First-principles data

According to optB88-vdW//rev-vdW-DF2, the surface step CH2C(C)CH2O* + O* → CH2C(C)CHO* + OH* on the (10-15) face of ruthenium (remark: not checked against measurements) has a reaction energy relative to isolated adsorbed species, without coadsorbate interactions of 0.15 eV.
At the rev-vdW-DF2 level, the reaction BHCl2* → BCl2* + H* on Mo(111) (remark: not checked against measurements) shows a reaction energy relative to isolated adsorbed species, without coadsorbate interactions of 0.39 eV.
At the r2SCAN+rVV10 level, the reaction [C2H3O2]* + Ti(NMe2)4 → NMe2* + [C2H3O2]Ti(NMe2)3 (Ti(NMe2)4 = tetrakis(dimethylamido)titanium) at a full inhibitor layer of acetic acid (bound by AcOH + OH* → C2H3O2* + H2O; 3.4 per nm²), less one molecule per cell, on amorphous SiO2 with 4.1 OH per nm² (1.45 nm² cell) (remark: not checked against measurements; one patch of a glass that a learned potential made; the separated products may be too high; the slab has a lower form) shows an overall energy change of reaction from isolated reactants to isolated products of -0.43 eV.